DFT results

compound	symmetry	system	method	remark	result	expt.
Ti4Cd3	I4/mmm, #139	-	r²SCAN	-	energy of formation -0.07 eV/atom	-
Zr3PdC	Cmcm, #63	temperature: 300, mass of: C, mass: 36.0	Boltzmann equation in the hybrid HSE06, with C's mass set to 36	without scattering by electrons; metallic, and in good metals electrons carry most of the heat; the lattice part leaves out scattering by electrons, so may be too high	mean lattice thermal conductivity at 300 K by the Boltzmann equation in HSE06, with one element's mass changed 7.08 W/(m K); lattice thermal conductivity in its best direction at 300 K by the Boltzmann equation in HSE06, with one element's mass changed 10.01 W/(m K); lattice thermal conductivity in its worst direction at 300 K by the Boltzmann equation in HSE06, with one element's mass changed 4.22 W/(m K); ratio of the best direction's lattice thermal conductivity to the worst's at 300 K by the Boltzmann equation in HSE06, with one element's mass changed 2.37; mean lattice thermal conductivity with one isotope of each element at 300 K by the Boltzmann equation in HSE06, with one element's mass changed 7.51 W/(m K); lattice thermal conductivity along a at 300 K by the Boltzmann equation in HSE06, with one element's mass changed 10.01 W/(m K)	-
Fe11Co5 (110) surface	P4/mmm, #123	-	r²SCAN	-	surface energy 2.68 J/m2	-
orthorhombic LiInS2	-	-	strained cells' levels (r²SCAN, without spin-orbit coupling)	-	electrons' deformation potential 1.8 eV	-
Sc7BCl12	R3, #146	-	r²SCAN	-	shear modulus 25 GPa; Young's modulus 59 GPa	-
TiPt4Zn3 (221) surface	Pmma, #51	-	r²SCAN	-	work function 4.80 eV	-
Cu2SnO3	Cmc21	-	r²SCAN	-	net moment 0.00 μB/atom	-
V2AlC MAX phase	P63/mmc	-	r²SCAN+rVV10	-	density 4.98 g/cm³; energy above competing phases -41 meV/atom; cohesive energy 5.92 eV/atom; states at Fermi level 0.58 per eV per atom	density = 4.81 g/cm³ (polycrystal)
Al2S3	R-3c	-	r²SCAN+rVV10	-	lattice thermal conductivity in its best direction at 300 K by the Boltzmann equation in r2SCAN 13.67 W/(m K)	-
Sc3SbO (310) surface	Pm-3m, #221	-	r²SCAN+rVV10	-	surface energy 1.04 J/m2	-
Cu2SnTeS2 (101) surface	Imm2, #44	-	r²SCAN	may be polar	surface energy 0.25 J/m2	-
Ag2InGaSe4	I-4, #82	-	HSE	-	least vertical distance from the electrons' band to the next, near its edge, in HSE06, up to 5 eV 2.16 eV	-
Fe3AlSi2	P4/mmm	-	r²SCAN+DMFT at 600 K with a fixed double counting	with mostly assumed scattering	electrons' thermal conductivity at 600 K by DMFT 50.6 W/(m K)	-
Cu2AsS4	I-42m, #121	-	r²SCAN+rVV10	-	volume 19.4 Å³/atom	-
Ni7InAs2	I4/mmm	-	r²SCAN+rVV10	-	volume 12.8 Å³/atom	-
CaMg3SiN4	I41/a, #88	-	Boltzmann equation in r²SCAN	-	share of the lattice thermal conductivity that is tunnelling between modes at 300 K by the Boltzmann equation in r2SCAN 21.64 %; ratio of the best direction's lattice thermal conductivity to the worst's at 300 K by the Boltzmann equation in r2SCAN 1.12; lattice thermal conductivity in its worst direction at 300 K by the Boltzmann equation in r2SCAN 4.39 W/(m K); mean width of the phonons, as a share of their frequency, at 300 K by the Boltzmann equation in r2SCAN 1.48 %; mean lattice thermal conductivity at 300 K by the Boltzmann equation in r2SCAN 4.76 W/(m K); mean lattice thermal conductivity in r2SCAN at 300 K in grains of 20 nm 2.36 W/(m K)	-